Simulation summary

Compound; System; Functional; Remark; Result
hydrogenated amorphous silicon nitride (a-SiN:H, 20 at.% H, Si44N62H26 supercell); reaction Si-H + HBr → Si-Br + H2 of one molecule with one Si-H bond, cleavage of one 1.48 Å bond chosen for a low-lying transition state, the Si under attack having one H neighbor at 1.48 Å and three N at 1.74, 1.75 and 1.78 Å, the leaving H bonded to 1 Si; r2SCAN+rVV10; "barely checked against measurements; the glass is a bond-switching model; probably about 0.2 eV too low, to judge by coupled cluster on molecules"; "reaction barrier measured from the free molecule and the empty glass 0.77 eV; Ea (from the molecule's lowest state next to the bond) 1.49 eV"
clean Ru(0001); "reaction Ru(chd)(CO)3 → Ru(chd)(CO)2* + CO* (Ru(chd)(CO)3 = tricarbonyl(1,3-cyclohexadiene)ruthenium) at a full inhibitor layer of bis(dimethylamino)dimethylsilane (bound by SiMe2(NMe2)2 → SiC6H17N2* + ½ H2; 1.9 per nm²), less one molecule per cell,, simulation cell cross-section 1.57 nm²"; rev-vdW-DF2//r2SCAN+rVV10; "not checked against measurements; an unconfirmed saddle"; "transition-state energy relative to the separated reactants -3.19 eV; energy barrier with respect to the adsorbed state 0.02 eV; shift of the transition-state energy by the inhibitor, inhibited less uninhibited surface, each at its best site 0.24 eV"
clean Cu(111); "reaction AlMe3 → C3H8Al* + H* (by C-H scission; AlMe3 = trimethylaluminium) at a full inhibitor layer of butanethiol (bound by BuSH → C4H9S* + ½ H2; 6.1 per nm²), less one molecule per cell,, simulation cell cross-section 1.48 nm²"; rev-vdW-DF2//r2SCAN+rVV10; "not checked against measurements; an unconfirmed saddle"; "transition-state energy relative to the separated reactants 0.87 eV; energy barrier with respect to the adsorbed state 1.19 eV; shift of the transition-state energy by the inhibitor, inhibited less uninhibited surface, each at its best site 0.54 eV"
amorphous phase of Al3O3N; reaction Al-O + H2O → Al-OH + H-O of one molecule with one Al-O bond, lowest value found among bonds of this type; r2SCAN+rVV10; "barely checked against measurements; a learned potential made the glass; probably about 0.2 eV too low, to judge by coupled cluster on molecules; the search is unsure in glasses with a metal; the molecule may have easier ways to react; a higher saddle may lie on the way"; reaction barrier measured from the free molecule and the empty glass 0.02 eV
amorphous SiO2 with 4.1 OH per nm²; "reaction O-H* + Zr(NMe2)4 → O-Zr(NMe2)3* + HNMe2 (Zr(NMe2)4 = tetrakis(dimethylamido)zirconium) at a full inhibitor layer of bis(dimethylamino)dimethylsilane (bound by SiMe2(NMe2)2 + H* → SiC4H12N* + C2H7N; 2.1 per nm²), 1.45 nm² cell"; rev-vdW-DF2//r2SCAN+rVV10; "not checked against measurements; one patch of a glass that a learned potential made; the slab has a lower form"; "transition-state energy relative to the separated reactants 0.04 eV; energy barrier with respect to the adsorbed state 0.68 eV; reaction energy to the adsorbed products, relative to the separated reactants -0.92 eV; energy of the separated products relative to the separated reactants -0.59 eV"
amorphous phase of Na2Si2O5; reaction Si-O + H2O → Si-OH + H-O of one molecule with one Si-O bond, one reaction site chosen for a low transition state: 1.57 Å bond, attacked Si 4-fold coordinated by O, leaving O linked to 1 Si and 3 Na, making angles of 119°, 119° and 120° with the bond; rev-vdW-DF2 on r2SCAN+rVV10 geometries; "barely checked against measurements; a learned potential made the glass; other bonds change too; probably about 0.2 eV too low, to judge by coupled cluster on molecules; the search is unsure in glasses with a metal; the attacked bond doesn't fully break"; reaction barrier measured from the free molecule and the empty glass 0.16 eV
clean W(110); "reaction [C4H9O3P]H* + HfCp2Me2 → [C4H9O3P]Hf(C5H5)2Me* + CH4 (HfCp2Me2 = bis(cyclopentadienyl)dimethylhafnium) at a full inhibitor layer of butylphosphonic acid (bound by BuPO3H2 → PC4H10O3* + ½ H2; 5.4 per nm²), less one molecule per cell,, simulation cell cross-section 1.48 nm²"; r2SCAN+rVV10; "not checked against measurements; the reference layer relaxed to a lower form"; "transition-state energy relative to the separated reactants 1.39 eV; reaction energy to the adsorbed products, relative to the separated reactants 0.93 eV; energy of the separated products relative to the separated reactants 0.62 eV"
a-SiOₓ (x = 1.5, Si44O66 model); reaction Si-Si + NH3 → Si-NH2 + H-Si of one molecule with one Si-Si bond, at one representative 2.33 Å bond, attacked Si coordinated to 3 O and 1 Si, leaving Si coordinated to 1 O and 3 Si at 104°, 108° and 114° to that bond; rev-vdW-DF2 on r2SCAN+rVV10 geometries; "barely checked against measurements; the glass is a bond-switching model; other bonds change too; probably about 0.2 eV too low, to judge by coupled cluster on molecules; the highest of 2 saddles"; reaction barrier measured from the free molecule and the empty glass 2.40 eV
fluorosilicate glass (SiOF) with 7 atomic percent fluorine (model composition Si36F8O68); reaction Si-F + HBr → Si-Br + HF of one molecule with one Si-F bond, r(Si–F) = 1.59 Å, one bond selected for low ETS, attacked Si CN = 1 (F) + 3 (O), leaving F CN = 1 (Si); PBE0-D3(BJ) on r2SCAN+rVV10 geometries; "barely checked against measurements; the glass is a bond-switching model; probably about 0.2 eV too low, to judge by coupled cluster on molecules"; "reaction barrier measured from the free molecule and the empty glass 1.45 eV; Ea (from the molecule's lowest state next to the bond) 1.67 eV"
clean TiN(100); "reaction MoCl5 → MoCl4* + Cl* at a full inhibitor layer of butylphosphonic acid (bound by BuPO3H2 → PC4H10O3* + ½ H2; 5.6 per nm²), less one molecule per cell,, simulation cell cross-section 1.78 nm²"; optB88-vdW//r2SCAN+rVV10; "not checked against measurements; an unconfirmed saddle"; "transition-state energy relative to the separated reactants -0.85 eV; shift of the transition-state energy by the inhibitor, inhibited less uninhibited surface, each at its best site 4.22 eV"
amorphous InGaZnO4 surface with an OH density of 6.9 nm⁻²; "reaction [C4H9S]* + MoO2Cl2 → Cl* + [C4H9S]MoO2Cl at a full inhibitor layer of butanethiol (bound by BuSH + OH* → C4H9S* + H2O; 5.2 per nm²), simulation cell cross-section 1.16 nm²"; rev-vdW-DF2//r2SCAN+rVV10; "not checked against measurements; one patch of a glass that a learned potential made; the slab has a lower form; the top may be a constrained point on the way into the layer"; transition-state energy relative to the separated reactants 0.09 eV
amorphous HfO2 surface with 6.7 OH groups per nm² after bis(ethylcyclopentadienyl)ruthenium reacts with O-H* to form O-Ru(EtCp)* and release ethylcyclopentadiene; reaction Ru(EtCp)* + H2 → RuH(EtCp)* + H* (with that H on an atom that held the fragment), simulation cell cross-section 1.19 nm²; ωB97M-V//r2SCAN+rVV10; "not checked against measurements; one patch of a glass that a learned potential made; the reference surface relaxed to a lower form"; "transition-state energy relative to the separated reactants 0.56 eV; reaction energy to the adsorbed products, relative to the separated reactants 0.44 eV"
amorphous hydrogenated silicon carbonitride (a-SiCN:H) containing 39 at.% hydrogen (Si36N22C28H54 model); reaction Si-C + H2S → Si-SH + H-C of one molecule with one Si-C bond, lowest value found among bonds of this type; rev-vdW-DF2 on r2SCAN+rVV10 geometries; "barely checked against measurements; the glass is a bond-switching model; probably about 0.2 eV too low, to judge by coupled cluster on molecules; a higher saddle may lie on the way"; reaction barrier measured from the free molecule and the empty glass 0.61 eV
amorphous SiOCN with 11% H (modelled as Si40O40N18C10H14); reaction Si-N + HCl → Si-Cl + H-N of one molecule with one Si-N bond, at one 1.74 Å bond picked as typical, with the attacked Si bonded to 3 O and 1 N, and the leaving N to 1 H and 2 Si at angles of 107° and 139° to the bond; PBE0-D3(BJ) on r2SCAN+rVV10 geometries; "barely checked against measurements; the glass is a bond-switching model; probably about 0.2 eV too low, to judge by coupled cluster on molecules; the attacked bond doesn't fully break"; "reaction barrier measured from the free molecule and the empty glass 1.48 eV; Ea (from the molecule's lowest state next to the bond) 1.99 eV"
amorphous Al2O3 surface with an OH density of 7.2 nm⁻²; "reaction [C6H5N]H* + Mo(NMe2)4 → [C6H5N]Mo(NMe2)3* + HNMe2 (Mo(NMe2)4 = tetrakis(dimethylamido)molybdenum) at a full inhibitor layer of aniline (bound by aniline + OH* → C6H6N* + H2O; 4.5 per nm²), simulation cell cross-section 1.11 nm²"; HSE06-D3(BJ)//r2SCAN+rVV10; "not checked against measurements; from a constrained structure, not a true saddle; one patch of a glass that a learned potential made; the slab has a lower form"; "transition-state energy relative to the separated reactants 5.91 eV; energy barrier with respect to the adsorbed state 6.62 eV"
clean Mo(110); "reaction Mo(NMe2)4 → C8H23MoN4* + H* (by C-H scission; Mo(NMe2)4 = tetrakis(dimethylamido)molybdenum) at a full inhibitor layer of acetylacetone (enol) (bound by Hacac → C5H7O2* + ½ H2; 3.3 per nm²), less one molecule per cell,, simulation cell cross-section 1.54 nm²"; optB88-vdW//r2SCAN+rVV10; "not checked against measurements; an unconfirmed saddle"; "transition-state energy relative to the separated reactants -0.09 eV; energy barrier with respect to the adsorbed state 1.04 eV; shift of the transition-state energy by the inhibitor, inhibited less uninhibited surface, each at its best site 3.33 eV"